MnS (I-4m2, No. 119), neutral S self-interstitial, 32-atom simulation cell; revPBE; M_tot per cell: 0.000 Bohr magnetons; largest on-site spin moment: 4.437 Bohr magnetons
AsMo4S2Te5 (P3m1, No. 156), two widely spaced dopants; DFT (LDA); M_tot per cell: 0.000 Bohr magnetons; largest on-site spin moment: 0.000 Bohr magnetons
GeMg4N8Si2Sn (P1, No. 1), neutral antisite Mg on the Si sublattice (site 2 of 2), 32-atom simulation cell; DFT (LDA); M_tot per cell: 0.000 Bohr magnetons; largest on-site spin moment: 0.000 Bohr magnetons
Al4AsP3 (Amm2, No. 38), neutral Al vacancy (next to 4 P), -1.2% biaxial strain in the (001) plane, 32-atom supercell; PBE+D3 (remark: doubtful: the moment doesn't fit the electron count, so bands are partly filled on this k-mesh); M_tot per cell: 1.637 Bohr magnetons; largest on-site spin moment: 0.401 Bohr magnetons
C, substitutional N dopant in a sheet, on 1 of 32 sublattice sites; DFT-HSE06 (remark: doubtful); M_tot per cell: 0.500 Bohr magnetons; largest on-site spin moment: 0.046 Bohr magnetons
SnSi3O8 (Cmmm), neutral Si vacancy (site 2 of 2), 24-atom cell; PBE+D3 (remark: doubtful: the moment doesn't fit the electron count, so bands are partly filled on this k-mesh); M_tot per cell: 2.271 Bohr magnetons; largest on-site spin moment: 0.552 Bohr magnetons
GeSiO4 (C2221), Sb substituting for Ge, 1 in 4; DFT-PBEsol; M_tot per cell: 1 Bohr magnetons; largest on-site spin moment: 0.213 Bohr magnetons
In3Ga2AlP6 (P3m1), Pb substituting for Ga (site 1 of 2), 1 in 6; DFT-PBEsol (remark: doubtful); M_tot per cell: 0.250 Bohr magnetons; largest on-site spin moment: 0.030 Bohr magnetons
Al5GaN6 (Cm, No. 8), neutral N vacancy (site 6 of 6), 36-atom simulation cell; DFT (LDA); M_tot per cell: 0.925 Bohr magnetons; largest on-site spin moment: 0.038 Bohr magnetons
Bi2FeAlO6 (R3), Pb substituting for Bi (site 2 of 2), 1 in 6; DFT-PBE (remark: doubtful); M_tot per cell: 12 Bohr magnetons
Ba3O16P4Sr3 (C2/m, No. 12), O-site N (site 1 of 6), on 1 of 16 sublattice sites; DFT (LDA); M_tot per cell: 1 Bohr magnetons; largest on-site spin moment: 0.628 Bohr magnetons
Ge3N4 (P31c), In substituting for Ge (site 2 of 2), 1 in 12; DFT-PBEsol (remark: doubtful); M_tot per cell: 0.500 Bohr magnetons; largest on-site spin moment: 0.149 Bohr magnetons